First-principles data

Ziman's formula (on r2SCAN's electron-phonon coupling, with PBEsol's spin-orbit correction) gives cubic Hf3ZrN4 (Pm-3m) (spin-orbit: if heavy) a temperature coefficient of the phonon-limited resistivity at 300 K (r2SCAN, with any spin-orbit correction) of 0.406 % per K.
r2SCAN+rVV10 predicts that AgS (C2/m) has a magnetic moment of 0.00 μ_B/atom.
r2SCAN+rVV10 gives tetragonal HfPd15Sn4(115) surface (P4/mmm) a specific surface energy of 1.72 J/m^2.
full matrix elements in PBEsol, on HSE06's bands gives ilmenite-type calcium tin oxide a hole mobility μh (full matrix elements) of 2 cm²/Vs.